Computed values

According to DFT-HSE06, a barium-on-lanthanum substitution (BaLa) in LaNi₂In (P6₃/mmc) (1 in 8) has a density of states N(E) averaged over approximately EF ± 0.4 eV of 0.555 states/eV per atom.
At the DFT-r2SCAN level, a rhodium-on-cobalt substitution (RhCo) (next to 6 Co, 3 Ni and 3 Pd) in Co₂Pd₂Ni₃ (R3m) (12.5% Rh) shows a density of states N(E) averaged over approximately EF ± 0.4 eV of 1.038 states/eV per atom, a spin polarization around the Fermi energy of -67.58 %, a total magnetic moment per cell of 26.42 Bohr magnetons and a highest spin moment of any atom of 2.158 Bohr magnetons.
According to MGGAC, a neutral carbon-site vacancy (v_C) in Nb₂V₂CN₃ (P3m1) (32-atom cell) has a density of states N(E) averaged over approximately EF ± 0.4 eV of 0.407 states/eV per atom.
According to DFT-PBEsol, Nb₂Fe₃Si (P6₃/mmc) (remark: doubtful) has a density of states N(E) averaged over approximately EF ± 0.4 eV of 1.018 states/eV per atom and a highest spin moment of any atom of 1.473 Bohr magnetons.
At the mTASK level, a neutral gallium-site vacancy (VGa) in CaAu₆Ga₂ (P3̄1m) (27-atom cell) shows a density of states N(E) averaged over approximately EF ± 0.4 eV of 0.313 states/eV per atom.
According to rVV10, Pd2AuCu2 (Cmcm) has a density of states N(E) averaged over approximately EF ± 0.4 eV of 0.592 states/eV per atom.
At the DFT-PBEsol level, neutral antisite germanium on the rhodium sublattice (GeRh) in BaCaRh₂Ge₂ (P4mm) (24-atom cell) shows a density of states N(E) averaged over approximately EF ± 0.4 eV of 0.600 states/eV per atom.
At the DFT-PBEsol level, SrPdP (P213) shows a density of states N(E) averaged over approximately EF ± 0.4 eV of 0.387 states/eV per atom, a modulus of rigidity (Hill average) of 29.18 GPa, a Young's modulus (Voigt–Reuss–Hill average) of 78.23 GPa, an elastic tensor component C11 of 107.9 GPa, an elastic tensor component C12 of 68.69 GPa and an elastic tensor component C44 of 38.08 GPa.
At the r2SCAN+rVV10 level, a neutral selenium-site vacancy (VSe) (site 2 of 5) in TaW₃Se₅Te₃ (P3m1) (48-atom cell) (remark: doubtful: the cells may differ in a second way, such as a distortion that only some of them made, so their differences needn't come from the stated change) shows a density of states N(E) averaged over approximately EF ± 0.4 eV of 0.257 states/eV per atom.
According to DFT-HSE06, InGaAl4P2As4 (C2/m) has a density of states N(E) averaged over approximately EF ± 0.4 eV of 0.289 states/eV per atom.
At the DFT-HSE06 level, a neutral germanium-site vacancy (VGe) (site 1 of 7) in SnGe (R3m) (42-atom cell) shows a density of states N(E) averaged over approximately EF ± 0.4 eV of 0.165 states/eV per atom.
At the r2SCAN+D3(BJ) level, a bromine-on-boron substitution (BrB) in Pt₂B (P6₃/mmc) (1 in 8) shows a density of states N(E) averaged over approximately EF ± 0.4 eV of 0.391 states/eV per atom.
According to HISS, a hafnium-on-niobium substitution (HfNb) (next to 12 Co, 1 Nb and 3 W) in TaNb₂WCo₈ (P3m1) (1 in 6) has a density of states N(E) averaged over approximately EF ± 0.4 eV of 0.693 states/eV per atom.
At the DFT-r2SCAN level, a neutral silicon-site vacancy (VSi) (5-fold site) in Ca₂Rh₄AlSi₃ (P4̄m2) (40-atom cell) shows a density of states N(E) averaged over approximately EF ± 0.4 eV of 0.396 states/eV per atom.
According to WC, BSiGeAs (P-4) has a density of states N(E) averaged over approximately EF ± 0.4 eV of 0.055 states/eV per atom.
At the optB88-vdW+U level, a selenium-on-phosphorus substitution (SeP) in Cr₆AlP (Pm3̄) (1 in 4) shows a density of states N(E) averaged over approximately EF ± 0.4 eV of 0.700 states/eV per atom.
According to WC, a magnesium-on-zinc substitution (MgZn) (next to 2 Pd and 10 Zn) in PdZn₈ (I4/mmm) (1 in 24) has a density of states N(E) averaged over approximately EF ± 0.4 eV of 0.267 states/eV per atom.
According to optB88-vdW, a cobalt-on-copper substitution (CoCu) in Cu₂NiAsS₄ (I4̄2m) (1 in 8) has a density of states N(E) averaged over approximately EF ± 0.4 eV of 0.569 states/eV per atom.
According to BLYP, a niobium-on-hafnium substitution (NbHf) in HfTiGe (P4/nmm) (1 in 8) has a density of states N(E) averaged over approximately EF ± 0.4 eV of 0.764 states/eV per atom.
According to DFT-HSE06, a gallium-on-arsenic substitution (GaAs) (9-fold site) in HfMoAs (P31m) (1 in 9) has a density of states N(E) averaged over approximately EF ± 0.4 eV of 0.428 states/eV per atom.
According to r2SCAN+D3(BJ)-ATM, a neutral titanium-site vacancy (VTi) (site 1 of 3) in NbTi₃O₈ (Cm) (36-atom cell) has a density of states N(E) averaged over approximately EF ± 0.4 eV of 0.384 states/eV per atom.
According to rev-vdW-DF2, In substituting for Al in La5Pd2Al (Fmmm) (1 in 4) has a density of states N(E) averaged over approximately EF ± 0.4 eV of 1.191 states/eV per atom.
At the DFT-r2SCAN level, VMoPd₄ (P4/mmm) shows a density of states N(E) averaged over approximately EF ± 0.4 eV of 0.853 states/eV per atom.
At the r2SCAN+SOC level, a neutral aluminum-site vacancy (VAl) in Hf₂TaAlC₃ (R3m) (28-atom cell) shows a density of states N(E) averaged over approximately EF ± 0.4 eV of 0.308 states/eV per atom.